Simulation summary

Ti2MoAlC2 (space group P63mc), neutral Al vacancy, 48-atom cell, from the pure elements
functional: r2SCAN
defect formation energy: 3.18 eV

Ni3Cu4 (space group I4/mmm), neutral Ni vacancy (next to 4 Cu and 8 Ni), 35-atom cell, Cu-rich
functional: PBEsol
defect formation energy: 1.59 eV

SnSi5 (space group P3m1), neutral Si antisite on the Sn site (Si_Sn) (site 2 of 2), Sn-rich case, periodic cell with 36 atoms
functional: OFR2
remark: doubtful: it includes the strain energy of another functional's geometry
defect formation energy: -0.70 eV

Ti4FeZn (space group P4/mmm), neutral Fe vacancy, 24-atom cell, from the pure elements
functional: HSE06
remark: doubtful: it includes the strain energy of another functional's geometry
defect formation energy: 1.11 eV

Hf4GeC2S (space group P-6m2), neutral vacancy on the Hf sublattice (V_Hf) (site 2 of 2), supercell size: 32 atoms, reference: pure elements
functional: r2SCAN
remark: doubtful
defect formation energy: 4.62 eV

MgY2S4 (space group Cmc21), neutral S interstitial, 42-atom cell, from the pure elements
functional: HSE06
remark: doubtful: it includes the strain energy of another functional's geometry
defect formation energy: 1.53 eV

FeGaAl (space group I4mm), neutral vacancy on the Fe sublattice (V_Fe), supercell size: 27 atoms, reference: pure elements
functional: r2SCAN+rVV10
defect formation energy: 1.15 eV

Sc8Se (space group P-62m), neutral vacancy on the Sc sublattice (V_Sc) (13-fold site), Se-rich case, periodic cell with 27 atoms
functional: HSE06
remark: doubtful: it includes the strain energy of another functional's geometry
defect formation energy: 1.79 eV

IrIn8O8 (space group I4/mmm), neutral O vacancy, 34-atom cell, from the pure elements
functional: r2SCAN+D3(BJ)-ATM
remark: doubtful: it includes the strain energy of another functional's geometry
defect formation energy: 2.58 eV

CoAl4 (space group I4/mmm), neutral C interstitial, 25-atom cell, Co-rich
functional: PBEsol
defect formation energy: 1.02 eV

ordered PbSn2S1.5Se1.5 (space group P3m1), neutral S antisite on the Sn site (S_Sn) (site 4 of 4), supercell size: 36 atoms, reference: pure elements
functional: SevenNet-0 (machine-learned potential)
defect formation energy: 1.01 eV

HfSn2S2Se4, neutral Se vacancy (next to 2 Hf and 1 Sn) in a sheet, 27-atom cell, from the pure elements
functional: PET-MAD-S 1.6 (machine-learned potential)
defect formation energy: 2.22 eV

CuIn2 (space group I41/acd), neutral vacancy on the Cu sublattice (V_Cu), In-rich case, periodic cell with 24 atoms
functional: PET-OMat-S (machine-learned potential)
defect formation energy: 0.26 eV

Ta2W4CN5 (space group P3m1), neutral vacancy on the C sublattice (V_C), supercell size: 48 atoms, reference: pure elements
functional: optB88-vdW
remark: doubtful: it includes the strain energy of another functional's geometry
defect formation energy: 1.59 eV

ReSeTe, neutral Te antisite on the Se site (Te_Se) (site 2 of 2) in a sheet, supercell size: 36 atoms, reference: pure elements
functional: PBEsol
defect formation energy: 0.51 eV

La2Pd2In (space group P4/mbm), neutral Pd antisite on the In site (Pd_In), supercell size: 30 atoms, reference: pure elements
functional: PBEsol
defect formation energy: 0.46 eV

SrZnSbF (space group P4/nmm), neutral O interstitial (O_i), supercell size: 32 atoms, reference: pure elements
functional: PBEsol
defect formation energy: -1.99 eV

Zr2AuAg (space group P4mm), neutral Zr antisite on the Ag site (Zr_Ag), supercell size: 32 atoms, reference: pure elements
functional: PET-MAD-S 1.6 (machine-learned potential)
defect formation energy: 0.78 eV

LaPd4Al (space group Cmmm), neutral vacancy on the La sublattice (V_La), supercell size: 36 atoms, reference: pure elements
functional: TM
remark: doubtful: it includes the strain energy of another functional's geometry
defect formation energy: 5.35 eV

Pt4AgZn5 (space group P4/mmm), neutral vacancy on the Pt sublattice (V_Pt) (site 2 of 2), supercell size: 40 atoms, reference: pure elements
functional: MACE-MPA-0 (machine-learned potential)
defect formation energy: 1.18 eV

TaV3Te8 (space group P-6m2), neutral V-on-Te antisite (site 2 of 4), 36-atom cell, from the pure elements
functional: MACE-MPA-0 (machine-learned potential)
remark: doubtful: it includes the strain energy of another functional's geometry
defect formation energy: 3.59 eV

Sr3Bi2S4Te2 (space group R-3m), neutral Bi antisite on the Te site (Bi_Te), supercell size: 33 atoms, reference: pure elements
functional: MACE-MPA-0+D3(BJ) (machine-learned potential)
defect formation energy: 0.96 eV

Ag2Al3 (space group R-3m), neutral vacancy on the Ag sublattice (V_Ag), Al-rich case, periodic cell with 35 atoms
functional: OFR2
remark: doubtful: it includes the strain energy of another functional's geometry
defect formation energy: 0.59 eV

BaSc2Pt2 (space group I4/mmm), neutral Sc-on-Pt antisite, 25-atom cell, from the pure elements
functional: optB86b-vdW
remark: doubtful: it includes the strain energy of another functional's geometry
defect formation energy: 3.73 eV

Hf3Co2Ga4 (space group P3), neutral vacancy on the Ga sublattice (V_Ga) (9-fold site), supercell size: 27 atoms, reference: pure elements
functional: r2SCAN
defect formation energy: 1.70 eV

ordered Mo0.5W0.5STe (space group P-6m2), neutral S antisite on the Te site (S_Te), supercell size: 24 atoms, reference: pure elements
functional: PET-OMat-S (machine-learned potential)
remark: doubtful: it includes the strain energy of another functional's geometry
defect formation energy: -1.31 eV

NbWS2Se2 (space group P3m1), neutral vacancy on the Se sublattice (V_Se) (site 4 of 4), supercell size: 48 atoms, reference: pure elements
functional: MS1
remark: doubtful: it includes the strain energy of another functional's geometry
defect formation energy: 1.76 eV

Ca3La2 (space group R-3m), neutral interstitial Ca (Ca_i), Ca-rich case, periodic cell with 35 atoms
functional: OFR2
remark: doubtful: it includes the strain energy of another functional's geometry
defect formation energy: 1.79 eV

YCo4Ni8 (space group C2/m), neutral Co antisite on the Ni site (Co_Ni) (10-fold site), supercell size: 26 atoms, reference: pure elements
functional: PBEsol
defect formation energy: 0.09 eV

BaSb (space group P-62m), neutral Ba vacancy (site 2 of 2), 36-atom cell, Ba-rich
functional: r2SCAN
defect formation energy: 4.36 eV

C14 Laves phase ScTc2, neutral vacancy on the Tc sublattice (V_Tc) (6-fold site), Sc-rich case, periodic cell with 36 atoms
functional: HSE06
remark: doubtful: it includes the strain energy of another functional's geometry
defect formation energy: 2.58 eV

Ti2Ta4Nb (space group P-1), neutral Ta antisite on the Ti site (Ta_Ti), supercell size: 35 atoms, reference: pure elements
functional: PET-MAD-S 1.6 (machine-learned potential)
defect formation energy: -0.06 eV